Simulation summary

Crystal, Case, Method, Remark, Mean In 3d core-level binding-energy shift over 13 In sites (relative to the In mean in the defect-free film) [eV], "In 3d CLS (min. of 13 In sites, site BE minus average In BE in the defect-free film) [eV]", XPS binding-energy shift of In 3d from the indium average in the defect-free film (highest value among 13 sites where the probed atom is In) [eV], "Site-averaged In 3d CLS in 5-fold oxygen coordination (4 sites, site BE minus mean In BE in the defect-free film) [eV]"
low-density amorphous InGaZnO₄ (4.75 g/cm³), metal atom (of those within 4 Å) whose 1s level changes most at an O vacancy (charge +2), LAK ΔSCF on r2SCAN geometries, "not checked against measurements; a learned potential made the glass; without the cell's charged background, about 0.2 eV higher per unit of positive charge; some sites aren't minima in HSE06; some sites include a lasting rearrangement of the glass", 0.64, 0.02, 1.13, 0.65